Computed values

HfO4Sn (space group #30) by HSE06 → electron effective mass 0.43 m0
AlGaHgSe2Te2 (space group #5) by HSE06 → unit-cell parameter a 8.383 Å, lattice parameter b 11.33 Å, cell length c 6.002 Å, mass density 5.685 g cm⁻³, nearest-neighbor distance averaged over all atoms 2.521 Å, average bond length from Ga to its 4 closest atoms 2.531 Å